Formula	Case	Method	Remark	IR intensity gain per cell, expressed as a single line of equal peak height [km/mol]
clean Ir(111)	gain peak (mostly the symmetric C-H stretch of CH2 bonded to two C) in the infrared difference spectrum (after less before, reacting groups only, field normal to the surface, 20 cm-1 line width) of the step Ru(EtCp)2 → C14H17Ru* + H* (Ru(EtCp)2 dissociates at a C-H bond of an ethyl's CH3), 1.0 nm² cell	r²SCAN+rVV10	not checked against measurements; the product may have lower forms	4.7
hydroxylated α-cristobalite SiO2(101) (single silanols, 4.9 OH/nm²)	gain peak (mostly the O-H stretch of weakly hydrogen-bonded OH bonded to Si) in the infrared difference spectrum (after less before, reacting groups only, field normal to the surface, 20 cm-1 line width) of the step O-SiMe3* + Al2Me6 → O-Al2Me5* + SiMe4 (earlier: SiMe3(NMe2) binds at O-H and loses NMe2 as HNMe2), 1.6 nm² cell	r²SCAN+rVV10	not checked against measurements; the product may have lower forms	140
2×1-reconstructed (100) face of germanium with one hydrogen atom chemisorbed on every dimer atom	gain peak (mostly the C-H stretch of CH3 bonded to N; the higher in wavenumber of 2 such) in the infrared difference spectrum (after less before, reacting groups only, field normal to the surface, 20 cm-1 line width) of the step Ge-H* + SiMe3(NMe2) → Ge-NMe2* + SiHMe3, 1.3 nm² cell	r²SCAN+rVV10	not checked against measurements; the product may have lower forms	27
clean 2×1-reconstructed Si(001) surface	gain peak (mostly the antisymmetric Ge-H stretch of GeH2 bonded to Ge) in the infrared difference spectrum (after less before, reacting groups only, field normal to the surface, 20 cm-1 line width) of the step Ge2H6(g) → Ge2H5* + H* (at the two atoms of one dimer (bare Ge and bare Ge)), 2.4 nm² cell	r²SCAN+rVV10	not checked against measurements; the product may have lower forms	62